First-principles data

clean (0001) surface of ruthenium, reaction Hf(MeCp)2Me(OMe) → C14H19HfO* + H* (by C-H scission; Hf(MeCp)2Me(OMe) = methoxo(methyl)bis(methylcyclopentadienyl)hafnium) at a full inhibitor layer of butanal (bound by butanal → C4H7O* + ½ H2; 3.8 per nm²), 1.57 nm² cell, gas at 10 Pa by transition-state theory on optB88-vdW//r2SCAN+rVV10 (remark: not checked against measurements; a product has no bond to the surface, and might desorb; the inhibitors move aside, over an unknown barrier; with estimated vibrations) -> log10(k_−1/s⁻¹) for the reverse step at 250 °C 9.6
TiN(100) (clean surface), reaction RuO4 → RuO3* + O* at a full inhibitor layer of CF3COOH (bound by CF3COOH → C2O2F3* + ½ H2; 5.6 per nm²), 1.78 nm² cell, gas at 10 Pa by transition-state theory on rev-vdW-DF2//r2SCAN+rVV10 (remark: not checked against measurements; from a constrained structure, not a true saddle; other bonds change too; the inhibitors move aside, over an unknown barrier; the top may be a constrained point on the way into the layer; with estimated vibrations) -> log10(k_−1/s⁻¹) for the reverse step at 250 °C -0.5